[PBEsol+D3] monoclinic Ag2In2S5Zn (space group Cm, monoclinic), (010) surface plane, 4.0 Å thick layer: calculated minimum direct energy gap = 1.596 eV
[HSE06] rhombohedral ordered Cd0.8Zn0.2Se (space group R3m, rhombohedral): atomic volume = 27.8 Å3/atom
[GFN1-xTB (tight binding)] germanium-III, substitutional Pd (site 1 of 2), substituted fraction x = 1/48: calculated E_LUMO − E_HOMO = 0.000 eV
[PBEsol] LiWF6 (space group Fm-3m), O substituting for F, 1 in 24: DOS near E_F (about ±0.4 eV) = 0.824 states/eV per atom
[AM05] cubic AuInNi4 (space group F-43m, cubic), neutral Ni vacancy, vs. pure elements, 24 atoms/cell (remark: doubtful: it includes the strain energy of another functional's geometry): energy of formation = 0.96 eV
[r2SCAN] monoclinic As5Ge (space group C2/m, monoclinic): DOS near E_F (about ±0.4 eV) = 0.397 states/eV per atom
[PBEsol] trigonal HfIn7Pt12 (space group P3m1, trigonal), middle dopant–dopant configuration (remark: doubtful: the reference from which the result counts may be unsound): pairwise interaction energy ΔE_int (positive = repulsive) = -0.815 eV
[mBEEF] orthorhombic MgGeN2 (space group Pna21), Ag substituting for Mg, 1 in 8: cell spin magnetic moment = 1 Bohr magnetons, maximum local spin moment = 0.288 Bohr magnetons
[LDA] S4Sb6Se2Te3, 2D form (remark: doubtful): conduction band minimum below the vacuum level = 4.60 eV
[HSE06] Ag3AsS4 (space group I-42m), Bi substituting for S, 1 in 32: a-axis length = 5.782 Å, c-axis length = 11.15 Å, average distance from the impurity site to the 4 nearest atoms = 2.839 Å, relative variation of the volume per atom = 0.796 %
[r2SCAN] Cu3Sn (space group P63/mmc), W substituting for Sn, 25% W: DOS near E_F (about ±0.4 eV) = 0.398 states/eV per atom
[SevenNet-0 (machine-learned potential)] monoclinic F8MgY2 (space group C2/m, monoclinic), (001) surface plane, 4.3 Å thick layer: γ_surf = 0.36 J/m^2
[PBEsol] Ga5AlN4P2 (space group P3), neutral P vacancy (next to 4 Ga), 36-atom cell, from the pure elements: energy of formation = 2.20 eV
[PBEsol] hexagonal Al6FeGe2 (space group P-62m, hexagonal): calculated band-gap energy = 0.00 eV
[r2SCAN] TiIr2RhAl4 (space group R-3m), (11-20) surface, 10.7 Å film (remark: not the ground state): magnetization M = 0.11 μ_B/atom
[HSE06@PBE] monoclinic Ag2In2S3Te (space group C2, monoclinic): calculated band-gap energy = 1.23 eV